According to RPBE//rev-vdW-DF2, the H-transfer step from adsorbed CH₃NCH₂ to the Co(0001) surface, CH₃NCH₂* → CH₃NCH* + H* has an activation barrier relative to the adsorbed reactant of 0.21 eV and an apparent activation barrier, referenced to the gas-phase reactant of -0.12 eV.
At the r2SCAN+rVV10//rev-vdW-DF2 level, the H-transfer step from adsorbed CH₃C(CH)OH to the Ir(111) surface, CH₃C(CH)OH* → CH₃C(C)OH* + H* (remark: the same calculation in rev-vdW-DF2 missed its lab check) shows an activation barrier relative to the adsorbed reactant of 0.11 eV.
According to rev-vdW-DF2, the reaction RhCp(CO)2* → Rh(CO)2* + (Cp)* on Rh(111) precovered with 5.1 O per nm² (1.57 nm² surface supercell) (remark: this method missed its lab check on clean surfaces' barriers; a lower path may have been missed; DFT didn't follow the whole path) has an activation barrier relative to the adsorbed reactant of 1.39 eV and an apparent activation barrier, referenced to the gas-phase reactant of -1.35 eV.
At the RPBE//rev-vdW-DF2 level, the reaction CH3N(CH2)CHC(CH2)O* → CH2N(CH2)CHC(CH2)O* + H* on Cu(111) shows an activation barrier relative to the adsorbed reactant of 1.20 eV.
At the r2SCAN+rVV10//rev-vdW-DF2 level, the reaction Hf(HBr)NBr* → HfNBr* + HBr* on Hf/N-terminated HfN(100) (remark: the same calculation in rev-vdW-DF2 missed its lab check; the program warned about an electronic state; freeing the products takes more than this barrier; a reactant or product has no intact minimum; further bonds break past the saddle) shows an activation barrier relative to the adsorbed reactant of 0.18 eV.
According to optB88-vdW//rev-vdW-DF2, the reaction CNH* → NH* + C* on Si-terminated hexagonal MoSi2(10-11) (remark: the same calculation in rev-vdW-DF2 missed its lab check) has an activation barrier relative to the adsorbed reactant of 1.37 eV.
According to r2SCAN+rVV10//rev-vdW-DF2, the surface reaction SiCl_ads → Cl_ads + Si_ads on the mixed Ni–Si termination of NiSi(111) (remark: the same calculation in rev-vdW-DF2 missed its lab check) has an activation barrier relative to the adsorbed reactant of 0.63 eV.
According to optB88-vdW//rev-vdW-DF2, the H-transfer step from adsorbed CH₄ to the Ru(0001) surface, CH₄* → CH₃* + H* (remark: the same calculation in rev-vdW-DF2 missed its lab check) has an activation barrier relative to the adsorbed reactant of 0.75 eV and an apparent activation barrier, referenced to the gas-phase reactant of 0.59 eV.
At the RPBE//rev-vdW-DF2 level, the H-transfer step from adsorbed CHCHCHC to the Ni(111) surface, CHCHCHC* → CCHCHC* + H* shows an activation barrier relative to the adsorbed reactant of 0.59 eV.
At the RPBE//rev-vdW-DF2 level, the reaction Zn(N(CH3)2)(C2H5)* → Zn(N(CH3)2)* + C2H5* on W(110) shows an activation barrier relative to the adsorbed reactant of 0.76 eV and an apparent activation barrier, referenced to the gas-phase reactant of -0.65 eV.
At the rev-vdW-DF2 level, the reaction Ni(tmeda)(C2H4)Cl* → Ni(tmeda)Cl* + C2H4* on Al/Ni-terminated NiAl(110) (tmeda: tetramethylethylenediamine) (remark: this method missed its lab check; a bond is so stretched that an adsorbate may be little more than its pieces; only an estimate, as no saddle converged) shows an activation barrier relative to the adsorbed reactant of 0.15 eV.
According to optB88-vdW//rev-vdW-DF2, the bond scission of adsorbed SiFCH₃ that gives CH₃* and SiF* on Si-terminated WSi₂(112) with the tetragonal crystal structure (remark: the same calculation in rev-vdW-DF2 missed its lab check) has an activation barrier relative to the adsorbed reactant of 1.33 eV.
According to RPBE//rev-vdW-DF2, CH₂OH(ads) → CHOH(ads) + H(ads) on Al-terminated θ-phase CuAl₂(001) has an activation barrier relative to the adsorbed reactant of 1.64 eV.
According to RPBE//rev-vdW-DF2, the reaction CH3N(CH2)CH2* → CH3N(CH)CH2* + H* on Al-terminated RuAl(100) has an activation barrier relative to the adsorbed reactant of 1.04 eV.
According to rev-vdW-DF2, the reaction Ti(N(CH3)2)4* → Ti(CH3NCH2)(N(CH3)2)3* + H* on Al-terminated Al3Ti(110) (remark: this method missed its lab check; the barrier may be too low, as DFT didn't follow the whole path) has an activation barrier relative to the adsorbed reactant of 1.27 eV and an apparent activation barrier, referenced to the gas-phase reactant of -0.27 eV.
At the optB88-vdW//rev-vdW-DF2 level, the bond-scission step acac(ad) → CH₃CCHC(CH₃)O(ad) + O(ad) on the Mo(110) facet (acac: acetylacetonate) (remark: the same calculation in rev-vdW-DF2 missed its lab check) shows an activation barrier relative to the adsorbed reactant of 0.42 eV.